DFT results

Q: What does LAK on r2SCAN geometries give for an O atom (bonded to 2 In and 1 Zn; 3.57 Å from the defect) at an O vacancy holding one H (charge +1; as H on metal; the missing O was bonded to 1 In and 2 Ga; nearest metals Ga at 1.9 Å, Ga at 2.2 Å, In at 2.8 Å, In at 3.4 Å and In at 3.5 Å) in amorphous In-Ga-Zn-O (In:Ga:Zn = 3:1:1) (remark: such values missed their lab check; a learned potential made the glass)?
A: The electric quadrupole coupling constant C_Q of the O-17 nucleus is 4.95 MHz.

Q: What does HSE06 on r2SCAN geometries give for an In atom (bonded to 6 O; 3.01 Å from the defect) at interstitial H (charge -1; as a hydroxyl; nearest metals Ga at 2.4 Å, Ga at 2.6 Å, Zn at 2.7 Å, Ga at 2.8 Å and In at 3.0 Å) in amorphous In-Ga-Zn-O (In:Ga:Zn = 1:4:1) (remark: such values missed their lab check, which had only other elements; a learned potential made the glass; it may ionize in a larger cell; metals trap two of the electrons, and in HSE06 such forms are almost never as stable as charge +1)?
A: The nuclear quadrupole interaction constant C_Q(¹¹⁵In) is 180 MHz.